Task: estimate the SevenNet-0+D3(BJ) (machine-learned potential) result for the Se(S) defect (3-fold site) in Sb2STe2 (Cm, No. 8) (1-in-6 replacement).
Answer: substitution energy 0.01 eV

Q: What does r2SCAN meta-GGA give for the (110) facet of CdMgSSe (P4/mmm, No. 123) (slab thickness = 13.6 Å)?
A: The electron affinity is 4.67 eV.

Q: What does r2SCAN meta-GGA give for the hafnium platinum silicide Hf2PtSi2 (P4/mbm, No. 127)?
A: The lattice constant a is 6.344 Å, the lattice constant c is 4.056 Å, the density is 12.37 g/cm³, the mean distance to the nearest neighbour is 2.512 Å and the shortest distance between two atoms is 2.334 Å.

Task: estimate the MS-PBEl result for the (10-11) facet of hafnium nitride Hf3N2 (R-3c, No. 167) (slab thickness = 4.6 Å).
Answer: density of states within about 0.2 eV of the Fermi level 0.488 states/eV per atom